1. O3SbSc in R3m: HISS effective mass of electrons 0.57 m0
2. I4Na2Pb in Cmmm: mBJ effective mass of electrons 0.64 m0
3. Cl4I2Na2Te in I4/m: LAK (remark: doubtful) effective mass of electrons 0.18 m0
4. BaPtSeO6 in P312: MS1 effective mass of electrons 1.05 m0
5. Mg3N6Ti2Zr in C2/m: optB88-vdW (remark: doubtful) effective mass of electrons 0.44 m0
6. SrPbHf2O6 in Imm2: HLE17 effective mass of electrons 0.73 m0
7. Al3O10ScSi2 in Pnn2: r2SCAN+rVV10 effective mass of electrons 0.58 m0
8. Cd3HgS2Se2 in P3m1: EV93 effective mass of electrons 0.10 m0
9. BaBi2S4 in R-3m: rVV10 effective mass of electrons 0.29 m0
10. Ga5N6Sc in Cm: r2SCAN effective mass of electrons 0.22 m0
11. P2Pt in C2/c: r2SCAN (remark: doubtful: the gap is so narrow that the bands may be inverted) effective mass of electrons 0.10 m0
12. Cl3Cs2K in P-3m1: r2SCAN effective mass of electrons 0.43 m0
13. AgCaO4Sb in I-4: r2SCAN effective mass of electrons 0.49 m0
14. O8Si2TaY in I-4m2: r2SCAN effective mass of electrons 2.10 m0
15. Al5AsSb4 in R3m: r2SCAN effective mass of electrons 0.15 m0
16. As4GeMg2Sn in I-4: PBEsol effective mass of electrons 0.06 m0